Q: What does r2SCAN+rVV10 give for Ge substituting for O (next to 4 Ca) in Ca2Ta2O7 (Fd-3m) (1 in 28)?
A: The total spin moment per cell is 2 Bohr magnetons and the largest local magnetic moment (spin contribution) is 0.816 Bohr magnetons.

Task: estimate the v2-sregTM result for Co incorporated on the Fe sublattice in hexagonal Fe3GaSi2 (P6/mmm, #191) (16.7% Co).
Answer: density of states within about 0.4 eV of the Fermi energy 0.548 states/eV per atom, spin polarisation of the electronic states near the Fermi level -54.01 %, total spin moment per cell 7.032 Bohr magnetons and largest local magnetic moment (spin contribution) 1.563 Bohr magnetons

Task: estimate the GGA-PBEsol result for rhombohedral Pd2NiGe4(11-20) surface (R-3m, #166) (9.6 Å film).
Answer: vacuum work function 4.70 eV

Q: What does r²SCAN give for Zr5Ni2 (C2/c)?
A: The shortest interatomic contact is 2.554 Å.

Task: estimate the HISS result for monoclinic Cd5ZnS2Te4 (Pm, #6).
Answer: computed widest gap in the density of states around EF 1.607 eV and computed energy gap between occupied and unoccupied states 1.607 eV

Q: What does r2SCAN+rVV10 give for Ta substituting for W (site 1 of 3) in NbW3Se6Te2 (Pm) (1 in 6)?
A: The lattice parameter a is 5.922 Å, the unit-cell parameter b is 3.423 Å, the unit-cell edge length c is 13.31 Å, the mean dopant-site bond length (CN = 6) is 2.608 Å and the ΔV/V (per-atom volumes) is 0.836 %.

Task: estimate the r2SCAN+rVV10 result for a neutral Cs vacancy (6-fold site) in monoclinic Cs4Fe2O5 (C2/c, #15) (44-atom cell) (remark: not the ground state).
Answer: total spin moment per cell 39 Bohr magnetons and largest local magnetic moment (spin contribution) 3.674 Bohr magnetons

Task: estimate the GGA-PBEsol result for tetragonal SrGaAlS4 (P4/nbm, #125).
Answer: elastic stiffness coefficient c13 18.36 GPa, elastic stiffness coefficient c33 115.9 GPa, elastic stiffness coefficient c44 21.48 GPa, ν_VRH 0.245, longitudinal sound speed in the polycrystalline material 4.666 km s⁻¹ and transverse sound velocity vt of the polycrystalline aggregate 2.713 km s⁻¹

Task: estimate the r²SCAN result for a neutral O vacancy (next to 1 Al, 2 Ga and 1 Mg) in orthorhombic MgZnGa2Al2O8 (Imm2, #44) (28-atom cell, from the pure elements).
Answer: E_f 6.18 eV

Task: estimate the SevenNet-l3i5 (machine-learned potential) result for B incorporated on the O sublattice in hexagonal La5Si3O (P63/mcm, #193) (1 in 4).
Answer: substitution energy 6.76 eV

Task: estimate the r²SCAN result for the (010) surface of Sc6NiZn5 (Cmmm) (13.9 Å film).
Answer: density of states within about 0.2 eV of the Fermi energy 0.651 states/eV per atom

Task: estimate the HSE result for a (110) film of Mg4AgIn5 (about 9 Å thick, with Sn for the outermost In).
Answer: computed band gap Eg 0.00 eV